Computed values

PBEsol on HSE06 geometries gives La on Hf's site next to Nb on Hf's site in monoclinic HfO2 in P21/c (charge +1, spin 1/2, about C1 symmetry) a net spin on all the Hf atoms of -0.02 electrons, a net spin on all the La atoms of 0.03 electrons, a net spin on all the Nb atoms of 0.00 electrons and a net spin on all the O atoms of 0.99 electrons.
HSE06 hybrid DFT predicts that a Ge-on-Ga substitution next to a Ca-on-Ga substitution in β-Ga2O3 (charge +1, spin 1/2, on the Ga site with 4 O at a mean 1.84 Å and the Ga site with 6 O at a mean 2.00 Å, about C1 symmetry, nucleus: Ca with 6 O at 2.18 to 2.31 Å, part of the defect, 2.31 Å from the atom with the most spin) (remark: the isotropic part lacks core polarization) has an isotropic ⁴³Ca hyperfine coupling a of 2.27 MHz and an axial ⁴³Ca hyperfine coupling b (A∥ = a + 2b) of -0.37 MHz.